* pre-reaction complex of the gas-phase ligand exchange Hf(C2H5)Cl3 + Zn(C2H5)2 → Hf(C2H5)2Cl2 + Zn(C2H5)Cl, calculated as a singlet: PBE0-D3(BJ)//ωB97X-D3(BJ) (remark: not checked against measurements) enthalpy relative to the separated reactants at 298 K -20.1 kJ/mol